Formula & Theory & Remark & Migration barrier of the pair of substitutional Fe and a vacancy on Cu sites (along [001]) [eV] & Migration barrier of the pair of substitutional Fe and a vacancy on Cu sites (along [1-30]) [eV] & Migration barrier of the Fe interstitial or interstitialcy (along [001]) [eV] & Migration barrier of the Fe interstitial or interstitialcy (along [1-30]) [eV] \\
\hline
Fe grain-boundary diffusion in fcc Cu along the Σ5 (310)[001] symmetric tilt boundary & PBEsol & the same calculation in r2SCAN missed its lab check & 0.66 & 0.86 & 0.52 & 0.89 \\